DFT results

(-111)-oriented monoclinic ZrO$_{2}$ after surface hydroxylation (4.5 × 10¹⁴ OH/cm² in bridging sites), C atom (bonded to H, 2 C and Ru; one of 4 alike) of intact adsorbed tricarbonyl(1,3-cyclohexadiene)ruthenium, coverage 0.75 per nm²
functional: r2SCAN on r2SCAN+rVV10 geometries
ground-state q$_{Bader}$(C): -0.12 e
Bader charge on core-ionised C, counting the hole's positive charge: -1.16 e
increase in the adsorbate's Bader electron population with the core hole (an overestimate of the charge transfer): 0.08
difference between the highest and lowest initial-state C 1s shifts of like atoms: 0.42 eV

4H-SiC, boron atom occupying a silicon lattice site paired with a chlorine atom occupying a carbon lattice site (B$_{\mathrm{Si}}$–Cl$_{\mathrm{C}}$), 4H polytype, charge 0, on the C site with 4 Si at 1.88 to 1.90 Å and the Si site with 4 C at 1.88 to 1.89 Å
functional: DFT (r2SCAN)
mean Bader charge on 3 C atoms at 2.1 Å from the defect centre: -2.61 e
mean Bader charge on 2 Si atoms at 2.8 Å from the defect centre: 2.73 e
mean Bader charge on 5 Si atoms at 3.1 Å from the defect centre: 2.72 e
net atomic charge from Bader analysis for one Si atom 3.2 Å from the center of the defect: 1.94 e
mean Bader charge on 2 C atoms at 3.3 Å from the defect centre: -2.74 e
mean Bader charge on 3 Si atoms at 3.7 Å from the defect centre: 2.73 e

α-cristobalite SiO$_{2}$(101) surface with 4.9 OCH$_{3}$ groups per nm², surface C atom (bonded to 3 H, and to O of the adsorbate; 0.7 Å above the adsorbate-free surface's top heavy atom) beside reacted H2O (split into CH4O (with CH3 from the slab, with no bond to the surface) and H (on O)), coverage 0.61 per nm²
functional: r2SCAN on r2SCAN+rVV10 geometries
remark: other products may be lower
ground-state q$_{Bader}$(C): 0.51 e
Bader charge on core-ionised C, counting the hole's positive charge: -0.57 e

a-Al$_{2}$O$_{3}$ with OH coverage of 7.2 nm⁻², C atom (bonded to H, O and 2 C; one of 4 alike) of intact adsorbed Hf(OiPr)4, coverage 0.45 per nm²
functional: r2SCAN on r2SCAN+rVV10 geometries
remark: one small patch, and a learned potential made the glass; the surface is metastable, as it has a lower form
ground-state q$_{Bader}$(C): 0.60 e
Bader charge on core-ionised C, counting the hole's positive charge: -0.51 e
increase in the adsorbate's Bader electron population with the core hole (an overestimate of the charge transfer): 0.07
difference between the highest and lowest initial-state C 1s shifts of like atoms: 0.57 eV

bare (-111) surface of monoclinic HfO$_{2}$, C atom (in C3H5O2; bonded to 2 H and 2 C) of reacted EtCOOH (split into C3H5O2 (on Hf) and H (on O)), coverage 0.76 per nm²
functional: r2SCAN on r2SCAN+rVV10 geometries
remark: other products may be lower
ground-state q$_{Bader}$(C): 0.02 e
Bader charge on core-ionised C, counting the hole's positive charge: -1.08 e
increase in the adsorbate's Bader electron population with the core hole (an overestimate of the charge transfer): 0.14

OH/NH-terminated β-Si$_{3}$N$_{4}$(0001) with 6.0 OH nm⁻² and 6.0 NH nm⁻², C atom (bonded to 2 H, C and Ga; one of 3 alike) of intact adsorbed GaEt3, coverage 0.67 per nm²
functional: r2SCAN on r2SCAN+rVV10 geometries
remark: the surface is metastable, as it has a lower form
ground-state q$_{Bader}$(C): -0.35 e
Bader charge on core-ionised C, counting the hole's positive charge: -1.17 e
increase in the adsorbate's Bader electron population with the core hole (an overestimate of the charge transfer): 0.07
difference between the highest and lowest initial-state C 1s shifts of like atoms: 0.18 eV